Simulation summary

When Cu1 Eu1 Ni1 (space group #74) is calculated with r²SCAN, the density is 9.20 g/cm³, the energy above competing phases is 20 meV/atom, the cohesive energy is 3.69 eV/atom and the states at Fermi level is 0.38 per eV per atom. We ran r²SCAN on N2 Sr1 Ti1 (space group #129) and found that its density is 4.68 g/cm³, its energy above competing phases is -136 meV/atom and its cohesive energy is 5.62 eV/atom. We ran r2SCAN+D4 on H2 N1 P2 S3 (space group #1) and found that its density is 1.91 g/cm³. When Fe1 H6 Mn2 (space group #225) is calculated with r²SCAN, the density is 4.65 g/cm³, the energy above competing phases is -82 meV/atom and the cohesive energy is 2.90 eV/atom. We ran PBE on Zr2Re3Ru (space group P63/mmc) and found that its density is 13.46 g/cm³, its energy above competing phases is 30 meV/atom, its cohesive energy is 7.49 eV/atom and its states at Fermi level is 0.85 per eV per atom. We ran r2SCAN+D4 on As1 Br1 F6 S2 (space group #1) and found that its density is 3.26 g/cm³ and its energy above competing phases is 38 meV/atom. When Bi9 Cd9 La2 (space group #8) is calculated with r²SCAN, the density is 7.79 g/cm³, the energy above competing phases is 82 meV/atom, the cohesive energy is 2.09 eV/atom and the states at Fermi level is 0.42 per eV per atom. When Pd1 Rh3 Si4 (space group #146) (no spin) is calculated with r²SCAN, the density is 8.38 g/cm³, the cohesive energy is 5.57 eV/atom and the states at Fermi level is 0.32 per eV per atom.